Within the study of doping limits (r2SCAN, against HSE06's band edges), Zn2Ga2O5 (R3m) is found to have an EC − EF at the n-type doping limit of -0.03 eV and a Fermi-level limit for hole doping, measured upward from the top of the valence band of 1.98 eV. Sc3Se2S (Immm) was studied in DFT (PBEsol), where its bulk modulus B equals 94 GPa. The (012) face of Sc2NiSi (P21/m) (spin polarisation off) was studied in r2SCAN+rVV10, where its E_surf equals 1.56 J/m2. MgGa2SnN4 (Pc) was studied in r2SCAN meta-GGA, where its theoretical energy band gap equals 1.78 eV. The H interstitial in Sr2AgGe2 (C2/m) was studied in r2SCAN meta-GGA, where its H–host binding energy for a single guest atom equals 0.16 eV, its ΔV on adding one H atom equals 2.0 Å^3 and its H-induced change in net cell magnetic moment (one atom added) equals 0.00 μB. Within r2SCAN+rVV10, Pd3AuBi6Sb2 (R-3) is found to have a ΔHf of -0.18 eV atom⁻¹. Within r2SCAN meta-GGA, AlZr4Se8 (F-43m) is found to have a modulus of elasticity in shear of 27 GPa and a Young's modulus E of 71 GPa. Within r2SCAN meta-GGA, Ag2MgGeTe4 (I-4) is found to have an electronic contribution to the dielectric constant from r2SCAN of 9.86.